Relaxed structures from a DFT study of these cases:
- C on O's site with added H near the interface of amorphous Al2O3 on amorphous InGaZnO4
- C on O's site near the interface of amorphous Al2O3 on amorphous InGaZnO4

They can include metastable forms and reference structures, such as a clean host or a free molecule. Learned potentials proposed many of the starting structures, and made any amorphous part.

A periodic cell (Al52CGa20In20O157Zn20, charge +4), relaxed in r2SCAN:
270
Lattice="11 0 0 0 11 0 0 0 25.6374" pbc="T T T"
Ga 7.044 5.474 0.329
O 0.177 9.986 0.252
O 7.421 9.191 0.367
In 2.519 3.827 0.503
Zn 3.569 0.638 0.703
Zn 6.544 10.754 0.869
Ga 8.138 2.919 1.078
O 1.496 7.918 1.117
In 3.563 7.885 1.084
In 9.357 9 1.056
O 4.237 5.689 1.23
In 0.271 6.246 1.214
O 6.219 2.962 1.257
O 8.444 4.754 1.35
C 5.472 5.64 1.569
O 3.329 9.949 1.674
O 0.613 0.879 1.825
O 3.211 2.252 1.77
Zn 0.229 2.841 1.933
Zn 1.422 9.913 1.886
O 9.432 2.214 2.113
O 1.099 4.53 2.141
O 9.743 7.319 2.401
O 5.657 0.185 2.51
O 8.764 10.409 2.555
Ga 5.729 2.009 2.709
O 5.849 5.485 2.783
O 4.406 7.8 3.015
Ga 10.269 0.354 3.055
Zn 8.632 5.698 3.1
O 0.324 9.687 3.484
Ga 2.805 2.009 3.56
O 1.094 6.687 3.581
In 4.235 9.943 3.658
O 7.215 1.926 3.793
Ga 10.747 7.932 3.907
O 4.574 2.621 4.015
Zn 8.902 2.705 3.994
O 1.357 2.95 4.14
Ga 1.278 4.859 4.055
Zn 2.925 7.089 4.203
O 2.822 0.369 4.318
Zn 4.88 4.626 4.264
In 7.453 10.856 4.334
O 9.525 4.443 4.365
In 6.036 7.408 4.464
O 3.108 5.159 4.646
O 10.117 1.252 4.668
O 7.894 6.64 4.684
O 5.988 9.424 4.667
Zn 1.485 10.084 5.043
O 2.953 8.776 5.094
O 6.276 4.136 5.49
Ga 5.669 2.387 5.677
Zn 0.124 2.844 5.706
O 10.601 8.001 5.681
O 8.759 10.05 5.742
O 0.828 4.894 5.948
O 6.604 0.902 6.047
In 8.315 4.935 6.021
O 5.002 6.731 6.141
O 4.068 2.408 6.644
In 2.719 4.162 6.61
In 9.838 0.482 6.813
Zn 0.273 6.536 6.784
In 8.781 8.278 6.832
O 0.89 10.69 6.77
O 9.648 2.633 7.042
In 3.871 8.281 6.964
Zn 2.741 0.894 7.073
O 1.464 2.521 7.163
O 4.143 10.364 7.324
O 9.352 6.267 7.371
Zn 5.671 5.435 7.507
O 1.782 7.637 7.583
O 7.382 4.433 7.822
O 6.964 8.722 7.798
In 6.383 10.781 7.766
Ga 0.877 9.253 7.946
O 4.021 4.549 8.145
O 8.406 0.371 8.383
O 10.152 8.879 8.472
O 6.016 1.876 8.644
In 8.026 2.547 8.558
Ga 4.358 2.699 8.624
In 0.212 3.059 8.811
O 3.29 1.143 9.083
Zn 8.463 5.526 9.075
O 4.187 8.287 9.064
O 10.899 1.029 9.28
Ga 3.858 10.19 9.255
O 5.955 6.097 9.363
O 1.95 9.725 9.398
O 9.433 3.851 9.632
Zn 2.264 7.56 9.597
In 6.297 8.155 9.719
O 5.663 10.392 9.856
Zn 1.591 0.548 10.003
O 1.708 3.884 9.968
Ga 9.984 7.908 10.088
O 8.31 7.093 10.224
O 0.472 6.895 10.302
In 9.353 0.198 10.403
O 4.514 3.382 10.444
Ga 4.683 5.255 10.384
Zn 6.007 1.334 10.59
O 7.924 1.727 10.634
O 3.18 6.361 10.789
Ga 2.838 2.993 11.229
O 9.74 9.357 11.232
O 2.148 1.356 11.618
In 1.192 5.331 11.562
In 9.165 3.025 11.694
O 3.41 9.34 11.791
Zn 7.483 6.348 11.985
Ga 4.213 7.487 11.988
O 5.907 8.453 11.966
O 5.397 5.909 12.061
O 0.038 3.58 12.215
O 5.136 1.212 12.273
O 10.076 1.008 12.381
O 8.103 4.624 12.405
Zn 5.002 10.315 12.381
O 2.759 4.188 12.599
Ga 0.868 1.214 12.899
Ga 9.805 8.936 13.029
O 8.305 7.768 13.234
O 0.553 8.283 13.296
Ga 2.283 9.133 13.27
Zn 4.314 4.85 13.437
O 0.451 5.62 13.532
O 3.212 7.368 13.496
Ga 5.905 2.009 13.697
O 7.769 2.167 13.689
Ga 6.689 8.461 13.77
O 1.484 10.744 13.838
O 5.851 3.814 14.01
Al 0.091 3.958 14.008
Al 7.715 4.045 14.023
O 6.26 10.213 14.063
O 0.756 2.304 14.34
O 9.518 10.065 14.44
Al 0.638 6.991 14.527
In 9.356 1.196 14.721
O 9.435 3.706 14.748
O 7.429 5.567 14.992
O 3.046 9.247 15.11
O 5.705 7.614 15.198
O 4.082 5.693 15.337
Al 3.574 7.51 15.305
O 5.361 1.461 15.429
O 10.192 7.351 15.448
Al 1.862 10.463 15.585
O 1.913 6.757 15.677
Al 6.251 10.951 15.67
O 3.064 3.38 15.84
Al 5.786 5.692 15.781
O 0.68 4.245 15.869
Al 8.664 6.557 15.864
Al 9.775 9.072 15.89
Al 1.403 2.495 16.062
Al 2.401 5.042 16.056
O 7.927 0.313 16.183
O 8.157 8.304 16.235
O 2.248 0.98 16.319
Al 4.591 2.75 16.445
O 0.376 9.731 16.361
O 10.582 1.924 16.58
Al 9.913 3.664 16.585
O 5.754 4.101 16.778
Al 6.492 8.241 16.845
O 5.527 9.789 16.783
O 9.026 5.227 16.981
O 8.17 2.866 17.101
O 3.889 7.681 17.247
O 6.678 6.399 17.298
Al 7.399 4.402 17.405
Al 8.043 1.227 17.689
O 2.356 5.26 17.827
Al 4.125 9.34 17.755
O 2.641 10.155 17.771
O 4.283 1.887 18.008
O 1.61 2.63 18.085
Al 0.883 9.598 18.072
Al 2.582 1.041 18.169
Al 2.679 6.898 18.325
O 10.45 3.701 18.43
O 6.632 0.62 18.589
Al 10.909 1.911 18.601
O 1.25 7.91 18.55
O 6.778 8.523 18.637
O 10.164 9.179 18.694
O 0.771 0.246 18.818
O 9.33 0.993 18.853
Al 1.352 4.292 18.927
Al 7.294 6.842 18.976
O 7.657 4.662 19.143
O 9.027 6.757 19.152
Al 9.537 4.992 19.301
Al 5.372 1.643 19.36
Al 10.637 7.514 19.36
O 4.543 9.407 19.534
O 0.289 5.704 19.63
Al 6.412 10.001 19.685
Al 9.546 10.467 19.723
O 3.534 6.738 19.846
O 2.943 0.84 20.026
O 6.074 6.335 20.188
O 0.549 2.132 20.407
O 6.011 2.925 20.482
O 2.347 4.312 20.517
Al 6.567 4.638 20.528
Al 4.923 7.717 20.543
O 8.025 10.158 20.502
Al 1.181 0.372 20.613
O 5.494 0.472 20.74
Al 3.764 10.508 20.862
O 9.597 4.605 21.016
O 2.118 9.622 20.989
O 10.68 7.688 21.125
O 10.511 10.578 21.166
O 6.104 8.86 21.29
Al 3.078 5.854 21.354
Al 1.521 3.076 21.505
Al 10.979 5.771 21.616
Al 6.612 1.666 21.815
Al 1.209 8.298 21.777
O 1.618 6.558 22.07
O 4.011 7.476 22.069
Al 7.486 9.561 22.063
O 7.161 4.966 22.181
O 8.173 2.413 22.307
O 1.196 0.673 22.435
O 4.406 4.879 22.447
Al 8.807 4.253 22.523
O 2.821 2.444 22.579
O 0.667 4.113 22.609
O 3.922 10.817 22.731
O 7.015 0.105 22.863
Al 10.87 10.651 22.865
O 9.815 5.847 23.096
O 5.534 2.151 23.199
Al 4.16 3.292 23.154
Al 2.618 0.841 23.321
Al 5.902 5.404 23.326
O 8.206 8.521 23.311
O 0.629 9.092 23.332
Al 4.305 8.079 23.643
Al 5.431 0.018 23.688
Al 8.828 1.875 23.872
Al 9.272 7.193 23.974
O 10.117 0.654 24.149
O 9.467 3.535 24.104
O 5.585 6.906 24.191
O 5.503 9.303 24.179
Al 0.166 4.016 24.274
O 6.455 4.317 24.631
Al 6.887 8.211 24.601
O 2.914 8.225 24.714
O 4.076 3.271 24.914
O 2.171 0.528 24.97
Al 1.047 8.567 25.015
Al 5.859 2.586 25.1
O 7.939 6.802 25.097
O 7.688 1.864 25.23
O 1.124 5.2 25.215
O 10.438 7.622 25.243
O 5.281 0.767 25.327
O 0.645 2.659 25.451
Al 0.487 0.816 25.56

A periodic cell (Al52CGa20In20O157Zn20, charge +2), relaxed in r2SCAN:
270
Lattice="11 0 0 0 11 0 0 0 25.6374" pbc="T T T"
O 0.131 9.996 0.244
Ga 6.964 5.47 0.326
O 7.423 9.204 0.295
In 2.628 3.929 0.599
Zn 3.484 0.711 0.717
O 1.711 8.012 1.031
In 3.925 8.331 1.009
Zn 6.024 10.27 0.964
Ga 8.105 2.927 1.07
In 9.311 9.039 1.052
In 0.447 6.369 1.242
O 6.189 2.903 1.264
O 8.373 4.752 1.345
O 4.254 5.281 1.573
C 5.482 5.521 1.686
O 0.561 0.901 1.822
O 3.17 2.275 1.837
Zn 0.206 2.876 1.858
Zn 1.355 9.848 1.878
O 3.202 10.239 1.984
O 9.397 2.236 2.122
O 1.082 4.557 2.16
O 9.743 7.351 2.399
O 8.749 10.392 2.616
O 5.696 0.113 2.677
Ga 5.717 1.955 2.708
O 6.016 5.575 2.879
Ga 10.232 0.386 3.045
Zn 8.577 5.765 3.072
O 4.414 7.855 3.196
O 0.287 9.711 3.509
Ga 2.805 2.009 3.629
O 1.069 6.72 3.56
O 7.162 1.999 3.866
Ga 10.699 7.956 3.92
In 4.169 9.981 3.876
O 4.587 2.645 4.015
Zn 8.889 2.746 3.982
Ga 1.276 4.879 4.06
Zn 2.894 7.14 4.143
O 1.357 2.975 4.163
Zn 4.868 4.671 4.206
O 9.456 4.507 4.341
In 7.399 10.862 4.324
In 6.024 7.465 4.523
O 2.824 0.5 4.679
O 10.096 1.287 4.668
O 3.101 5.189 4.671
O 7.933 6.791 4.786
O 5.931 9.49 4.909
Zn 1.386 10.104 5.075
O 2.827 8.79 5.18
O 6.261 4.239 5.5
Ga 5.772 2.449 5.622
Zn 0.162 2.82 5.716
O 10.62 8.012 5.702
O 8.73 10.033 5.709
O 0.82 4.902 5.955
In 8.297 4.997 6.008
O 6.737 1.004 6.122
O 5 6.745 6.205
O 4.174 2.477 6.643
In 2.753 4.194 6.603
In 9.777 0.475 6.76
Zn 0.276 6.537 6.801
In 8.755 8.249 6.774
O 0.797 10.704 6.802
Zn 2.856 0.92 6.87
In 3.834 8.267 6.979
O 9.709 2.617 7.076
O 1.535 2.531 7.153
O 4.192 10.363 7.304
O 9.359 6.266 7.395
Zn 5.68 5.41 7.481
O 1.752 7.636 7.632
In 6.398 10.775 7.743
O 7.397 4.409 7.814
O 6.999 8.736 7.829
Ga 0.84 9.263 7.949
O 4.017 4.566 8.198
O 8.425 0.366 8.4
In 8.041 2.531 8.547
O 10.121 8.87 8.48
Ga 4.374 2.688 8.609
O 6.032 1.869 8.687
In 0.229 3.056 8.775
O 3.3 1.14 9.033
Zn 8.457 5.515 9.07
O 4.18 8.307 9.076
Ga 3.866 10.221 9.212
O 5.963 6.095 9.346
O 10.903 1.082 9.391
O 1.95 9.737 9.383
O 9.443 3.852 9.626
Zn 2.243 7.614 9.629
In 6.288 8.151 9.705
O 5.658 10.393 9.875
Zn 1.624 0.572 9.965
O 1.7 3.892 9.966
Ga 9.958 7.902 10.078
O 8.299 7.072 10.238
Ga 4.644 5.249 10.303
O 0.459 6.919 10.341
In 9.352 0.183 10.409
O 4.508 3.372 10.448
Zn 6.014 1.344 10.599
O 7.941 1.716 10.656
O 3.164 6.363 10.772
Ga 2.829 2.998 11.222
O 9.726 9.348 11.244
O 2.17 1.349 11.614
In 1.19 5.336 11.551
In 9.196 3.03 11.661
O 3.406 9.314 11.796
O 5.386 5.891 12.017
Zn 7.454 6.314 11.959
Ga 4.211 7.469 11.972
O 5.908 8.436 11.961
O 0.056 3.576 12.206
O 5.134 1.199 12.276
Zn 5.017 10.299 12.321
O 8.103 4.599 12.394
O 10.081 1.012 12.452
O 2.751 4.193 12.596
Ga 0.896 1.206 12.901
Ga 9.805 8.899 13.029
O 8.306 7.731 13.232
O 0.56 8.271 13.307
Ga 2.291 9.117 13.273
Zn 4.322 4.849 13.4
O 0.446 5.614 13.53
O 3.223 7.341 13.49
Ga 5.889 2.004 13.698
O 7.746 2.151 13.708
Ga 6.694 8.446 13.753
O 1.5 10.733 13.844
O 5.846 3.814 14.009
Al 0.119 3.945 13.996
Al 7.727 4.016 14.01
O 6.273 10.197 14.046
O 0.847 2.327 14.318
O 9.515 10.029 14.435
Al 0.644 6.977 14.533
In 9.356 1.166 14.678
O 9.458 3.672 14.722
O 7.444 5.54 14.973
O 3.058 9.225 15.101
O 5.712 7.59 15.178
O 4.093 5.674 15.33
Al 3.591 7.489 15.294
O 5.362 1.442 15.429
O 10.202 7.335 15.459
Al 1.884 10.449 15.592
O 1.928 6.742 15.672
Al 6.262 10.932 15.651
O 3.082 3.368 15.844
Al 5.8 5.652 15.757
O 0.692 4.237 15.865
Al 8.666 6.539 15.853
Al 9.78 9.057 15.893
Al 2.416 5.026 16.047
Al 1.423 2.484 16.051
O 7.938 0.287 16.164
O 8.158 8.285 16.219
O 2.271 0.972 16.314
O 0.384 9.724 16.347
O 10.602 1.903 16.543
Al 4.6 2.728 16.45
Al 9.927 3.637 16.564
O 5.77 4.075 16.774
Al 6.488 8.219 16.82
O 5.528 9.771 16.756
O 9.038 5.199 16.953
O 8.182 2.841 17.071
O 3.906 7.666 17.23
O 6.698 6.374 17.272
Al 7.419 4.378 17.396
Al 8.055 1.205 17.665
Al 4.134 9.325 17.743
O 2.645 10.136 17.736
O 2.375 5.243 17.814
O 4.294 1.871 18.011
O 1.619 2.62 18.075
Al 0.887 9.592 18.058
Al 2.587 1.027 18.17
Al 2.687 6.885 18.305
O 10.447 3.673 18.414
O 1.256 7.9 18.508
O 6.647 0.603 18.564
Al 10.922 1.898 18.599
O 6.779 8.507 18.605
O 10.167 9.169 18.664
O 0.792 0.241 18.801
O 9.344 0.971 18.825
Al 1.37 4.282 18.922
Al 7.307 6.833 18.949
O 7.685 4.626 19.131
O 9.04 6.741 19.111
Al 9.556 4.976 19.291
Al 10.655 7.496 19.328
Al 5.397 1.624 19.352
O 4.536 9.396 19.512
O 0.299 5.69 19.585
Al 6.414 9.975 19.683
Al 9.532 10.444 19.707
O 3.538 6.72 19.818
O 2.94 0.819 20.013
O 6.086 6.3 20.137
O 0.563 2.132 20.402
O 6.032 2.907 20.469
O 2.35 4.308 20.508
Al 6.593 4.618 20.52
Al 4.936 7.681 20.515
O 8.027 10.13 20.499
Al 1.183 0.362 20.614
O 5.502 0.451 20.713
Al 3.768 10.501 20.864
O 9.616 4.621 21.01
O 2.119 9.607 21.001
O 10.697 7.681 21.076
O 10.507 10.605 21.125
O 6.118 8.831 21.222
Al 3.093 5.855 21.355
Al 1.521 3.086 21.513
Al 10.987 5.794 21.617
Al 6.631 1.665 21.822
Al 1.184 8.312 21.818
O 1.624 6.569 22.049
O 4.082 7.377 22.039
Al 7.456 9.537 22.076
O 7.16 4.978 22.172
O 8.179 2.451 22.296
O 1.183 0.646 22.433
O 4.393 4.823 22.445
Al 8.825 4.307 22.531
O 2.803 2.428 22.582
O 0.684 4.136 22.617
O 3.925 10.853 22.701
O 7.026 0.117 22.823
Al 10.805 10.678 22.843
O 9.814 5.9 23.068
O 5.528 2.114 23.2
Al 4.149 3.254 23.184
Al 2.602 0.818 23.328
Al 5.877 5.39 23.313
O 8.202 8.494 23.299
O 0.43 9.088 23.298
Al 4.262 8.062 23.615
Al 5.438 0.019 23.67
Al 8.837 1.939 23.867
Al 9.285 7.208 24.014
O 5.552 9.274 23.972
O 10.097 0.696 24.131
O 9.504 3.587 24.085
O 5.551 6.877 24.181
Al 0.222 4.021 24.305
O 2.756 8.406 24.376
O 6.385 4.301 24.626
Al 6.854 8.175 24.581
O 4.051 3.177 24.936
O 2.132 0.509 24.97
Al 1.067 8.613 24.958
Al 5.857 2.53 25.112
O 7.914 6.766 25.081
O 7.676 1.949 25.179
O 1.202 5.196 25.24
O 5.238 0.694 25.34
O 10.475 7.606 25.283
O 0.629 2.657 25.46
Al 0.454 0.821 25.566

A periodic cell (Al52CGa20In20O157Zn20, charge +3, net moment 1 μB), relaxed in r2SCAN:
270
Lattice="11 0 0 0 11 0 0 0 25.6374" pbc="T T T"
Ga 8.6 3.394 0.222
O 0.243 10.031 0.219
In 2.331 3.597 0.259
O 7.455 9.08 0.344
Zn 3.574 0.669 0.693
Zn 6.477 10.629 0.783
C 4.585 5.897 1.01
In 3.681 8.027 0.992
O 1.574 7.951 1.08
In 9.392 9.004 1.129
Ga 6.481 4.945 1.234
O 8.34 4.975 1.231
O 5.967 3.1 1.289
O 3.647 5.238 1.335
In 0.364 6.284 1.335
O 9.248 2.427 1.643
O 3.087 2.256 1.687
O 3.391 10 1.651
O 0.529 0.909 1.822
Zn 0.087 2.836 1.811
Zn 1.481 9.949 1.849
O 0.919 4.46 2.219
O 5.739 0.172 2.428
O 9.784 7.335 2.509
O 8.872 10.405 2.599
Ga 5.942 1.969 2.676
O 6.437 5.576 3.05
O 4.479 7.775 2.956
Ga 10.408 0.246 3.171
Zn 8.57 5.757 3.151
Ga 2.929 2.006 3.501
Zn 8.939 2.774 3.547
O 1.221 6.703 3.52
O 0.46 9.661 3.503
In 4.369 9.908 3.636
O 7.314 1.891 3.851
O 4.702 2.588 3.931
Ga 1.414 4.848 3.991
Ga 10.862 7.903 3.966
O 2.918 0.325 4.189
Zn 5.111 4.609 4.154
Zn 3.066 7.076 4.173
O 9.448 4.429 4.319
O 1.674 2.982 4.356
In 6.167 7.311 4.402
In 7.584 10.84 4.385
O 3.287 5.153 4.501
O 6.159 9.349 4.535
O 10.152 1.396 4.552
O 8.069 6.81 5.057
O 3.082 8.753 5.093
Zn 1.654 10.071 5.05
Ga 5.692 2.312 5.639
Zn 0.105 2.874 5.631
O 6.284 4.069 5.615
O 10.763 8.011 5.737
O 0.897 4.91 5.843
O 8.943 10.076 5.757
O 6.564 0.79 6.022
In 8.395 4.867 6.065
O 5.089 6.726 6.115
In 2.774 4.011 6.384
O 4.066 2.269 6.577
In 8.805 8.181 6.72
Zn 0.369 6.48 6.807
O 0.974 10.671 6.751
In 9.924 0.503 6.907
O 9.653 2.653 7.041
In 3.95 8.22 6.978
Zn 2.714 0.853 7.099
O 1.439 2.512 7.152
Zn 5.678 5.345 7.446
O 9.509 6.194 7.434
O 4.165 10.312 7.353
O 1.852 7.602 7.602
O 7.038 8.724 7.81
In 6.383 10.756 7.787
O 7.44 4.457 7.88
Ga 0.899 9.199 7.898
O 3.984 4.47 8.007
O 8.389 0.392 8.385
O 10.171 8.867 8.447
O 5.999 1.874 8.607
In 8.015 2.556 8.566
Ga 4.331 2.682 8.559
In 0.225 3.064 8.778
O 3.278 1.132 9.086
Zn 8.581 5.509 9.089
O 4.208 8.26 9.101
O 10.889 0.993 9.185
O 5.902 6.065 9.322
Ga 3.851 10.152 9.266
O 1.943 9.702 9.383
Zn 2.259 7.523 9.601
O 9.465 3.808 9.679
In 6.318 8.101 9.683
O 5.649 10.388 9.889
Zn 1.568 0.524 9.982
O 1.661 3.878 10.016
Ga 9.986 7.908 10.059
O 8.312 7.066 10.233
O 0.464 6.888 10.347
In 9.334 0.194 10.361
O 4.491 3.378 10.4
Ga 4.682 5.245 10.392
Zn 5.967 1.356 10.551
O 7.884 1.731 10.633
O 3.167 6.334 10.807
Ga 2.836 2.981 11.211
O 9.708 9.348 11.215
O 2.094 1.364 11.602
In 1.164 5.296 11.597
In 9.124 2.999 11.719
O 3.398 9.34 11.778
Zn 7.496 6.354 11.995
Ga 4.201 7.483 11.977
O 5.895 8.437 11.983
O 5.396 5.896 12.067
O 10.048 0.971 12.284
O 5.145 1.211 12.261
O 10.992 3.546 12.309
Zn 5.031 10.305 12.306
O 8.114 4.636 12.459
O 2.756 4.152 12.61
Ga 0.795 1.257 12.87
Ga 9.769 8.97 13.017
Ga 2.258 9.144 13.243
O 8.287 7.791 13.251
O 0.509 8.301 13.334
Zn 4.312 4.837 13.435
O 3.196 7.381 13.487
O 0.423 5.608 13.566
Ga 5.936 1.991 13.677
O 7.808 2.182 13.726
Ga 6.659 8.458 13.791
O 1.439 10.764 13.794
O 5.845 3.795 14.022
Al 10.979 3.973 14.084
Al 7.682 4.085 14.075
O 6.249 10.216 14.073
O 0.504 2.223 14.404
Al 0.595 6.995 14.541
O 9.478 10.063 14.475
In 9.339 1.179 14.813
O 9.341 3.814 14.881
O 7.386 5.611 15.043
O 2.999 9.259 15.094
O 5.681 7.632 15.241
O 4.058 5.703 15.332
Al 3.548 7.526 15.293
O 5.325 1.468 15.391
O 10.16 7.306 15.502
Al 1.798 10.466 15.535
O 1.89 6.766 15.672
Al 6.198 10.957 15.675
O 2.991 3.376 15.776
Al 5.752 5.739 15.833
O 0.625 4.245 15.902
Al 9.754 9.037 15.903
Al 2.369 5.044 16.026
Al 8.627 6.535 15.956
Al 1.306 2.503 16.078
O 7.844 0.364 16.244
O 2.136 0.977 16.288
O 8.145 8.292 16.303
Al 4.553 2.785 16.375
O 0.347 9.722 16.367
O 10.458 1.951 16.654
Al 9.751 3.666 16.696
O 5.683 4.142 16.792
O 5.506 9.789 16.802
Al 6.48 8.247 16.914
O 8.919 5.25 17.16
O 3.866 7.696 17.249
O 8.044 2.908 17.284
O 6.6 6.415 17.395
Al 7.245 4.438 17.605
Al 7.877 1.239 17.784
O 2.32 5.258 17.808
Al 4.11 9.351 17.774
O 2.635 10.177 17.761
O 4.211 1.938 17.89
O 1.511 2.622 18.043
Al 2.559 1.059 18.107
Al 0.892 9.603 18.074
Al 2.665 6.896 18.298
O 10.347 3.692 18.529
O 1.256 7.913 18.53
Al 10.829 1.877 18.591
O 6.447 0.619 18.651
O 6.751 8.539 18.697
O 10.178 9.176 18.718
O 0.78 0.258 18.821
Al 1.205 4.285 18.814
O 9.252 0.951 18.857
Al 7.226 6.84 19.125
O 7.469 4.784 19.35
O 8.981 6.833 19.316
Al 5.02 1.566 19.431
Al 9.428 5.053 19.394
Al 10.662 7.53 19.404
O 0.234 5.711 19.59
O 4.522 9.409 19.566
Al 6.359 10.027 19.712
Al 9.489 10.434 19.719
O 3.262 0.912 19.904
O 3.514 6.734 19.853
O 2.204 4.134 20.33
O 0.467 2.043 20.405
O 5.862 2.905 20.438
O 5.988 6.467 20.365
O 7.974 10.178 20.49
Al 1.005 0.319 20.644
Al 4.82 7.823 20.622
Al 6.156 4.72 20.779
O 5.547 0.412 20.874
O 2.012 9.803 20.867
Al 3.721 10.475 20.932
O 9.57 4.763 21.149
Al 3.031 5.521 21.053
O 10.968 7.7 21.134
O 10.404 10.564 21.196
O 6.099 8.866 21.403
Al 1.442 2.997 21.475
Al 0.1 5.833 21.609
Al 6.549 1.732 21.657
Al 1.605 8.236 21.776
O 4.468 4.764 21.862
O 1.844 6.401 21.986
O 3.644 8.272 21.955
Al 7.513 9.601 22.057
O 8.208 2.278 22.178
O 7.118 4.82 22.331
Al 8.704 3.981 22.417
O 1.133 0.681 22.462
O 2.836 2.49 22.482
O 0.633 4.075 22.54
O 3.871 10.916 22.778
Al 10.875 10.522 22.875
O 7.156 0.154 22.98
Al 4.234 3.382 22.955
O 5.562 2.162 23.12
Al 2.568 0.953 23.326
O 10.358 6.064 23.263
O 8.389 8.708 23.278
O 0.74 9.016 23.307
Al 5.42 0.169 23.65
Al 4.3 8.307 23.562
Al 8.44 1.291 23.677
Al 6.634 5.669 23.805
O 5.524 7.04 23.91
Al 9.406 7.313 23.922
O 9.979 0.508 24.091
O 9.32 3.842 24.133
Al 0.009 4.506 24.098
O 5.573 9.445 24.167
O 7.877 6.686 24.546
Al 6.929 8.251 24.479
O 4.05 3.377 24.721
O 2.942 8.385 24.67
O 2.134 0.72 24.983
O 7.593 1.994 25.049
O 6.441 4.399 24.953
Al 1.081 8.586 25.029
Al 5.798 2.666 25.126
O 5.271 0.847 25.314
O 1.116 5.239 25.274
O 0.436 2.693 25.371
O 10.38 7.701 25.357
Al 0.398 0.858 25.542
